{"compound": "Bi1 Ga1 Ge1 Se4", "system": "free-standing 2D crystal", "method": "r²SCAN", "EA [eV]": 4.81}
{"compound": "monoclinic Cr1 Mn1 P2 S6", "space_group": "C2, #5", "system": "free-standing 2D crystal, 2 layers thick", "method": "DFT-LDA", "density of electronic states g(E) within roughly 0.2 eV on either side of the Fermi level [states/eV per atom]": 0.267, "spin polarization near the Fermi level [%]": -39.04, "maximum atom-resolved spin moment [Bohr magnetons]": 4.270}
{"compound": "rhombohedral Al1 As1 In1 Sb1 (112̄0) surface", "space_group": "R3m, #160", "system": "6.5-Å-thick slab", "method": "revPBE+D3", "remark": "doubtful: it includes the strain energy of another functional's geometry", "surface energy per unit area [J/m²]": 0.63}
{"compound": "trigonal Ge1 Mg1 N2 (112̄0) surface", "space_group": "P3m1, #156", "system": "11.2-Å-thick slab", "method": "PET-MAD-S 1.6 (machine-learned potential)", "surface energy per unit area [J/m²]": 1.24}
{"compound": "tetragonal NaAgCl₂ (sodium silver chloride)", "space_group": "P4/mmm, #123", "method": "PET-OMAD-S (machine-learned potential)", "c44 [GPa]": 10.00}
{"compound": "monoclinic HfSn₃O₈ (hafnium tin oxide)", "space_group": "C2/m, #12", "method": "SevenNet-l3i5 (machine-learned potential)", "formation enthalpy [eV/atom]": -2.10}
{"compound": "CdCl2-type CdBr2", "space_group": "R-3m", "system": "sheet, 3 layers", "method": "PBE+D3", "cleavage energy Ecl [J/m²]": 0.20}
{"compound": "In2Al4NAs5", "space_group": "P3m1", "system": "neutral In-on-Al antisite (site 2 of 4), 36-atom cell, from the pure elements", "method": "PET-OMat-S (machine-learned potential)", "defect formation energy [eV]": 0.66}
{"compound": "O'3-NaNiO₂ (1 0 0) surface", "space_group": "C2/m, #12", "system": "10.0-Å-thick slab", "method": "r²SCAN", "mean nearest-neighbour (NN) spacing [Å]": 1.974, "vertical distance between the film's topmost and bottommost nuclei [Å]": 9.402, "smallest interatomic separation [Å]": 1.842}
{"compound": "orthorhombic ordered Sn₀.₇₅Ge₀.₂₅O₂", "space_group": "Immm, #71", "system": "neutral tin vacancy (site 2 of 2), cell size N_atoms = 24", "method": "PBE+D3", "calculated largest energy gap near the Fermi level [eV]": 0.735, "calculated energy gap between occupied and unoccupied states [eV]": 0.000}
{"compound": "cubic InTiF₄ (indium titanium fluoride)", "space_group": "P4̄3m, #215", "system": "neutral titanium vacancy, cell size N_atoms = 24", "method": "GGA-PBEsol", "mean outward displacement of first-shell atoms from the defect site [Å]": 2.220, "max. displacement of host atoms [Å]": 2.220}
{"compound": "trigonal Ti₃NbAl₂C₂ (titanium niobium aluminum carbide)", "space_group": "P3m1, #156", "system": "neutral carbon vacancy (next to 6 Ti), 32-atom simulation cell, with respect to the elemental phases", "method": "PET-OMat-S (machine-learned potential)", "defect formation energy [eV]": 2.94}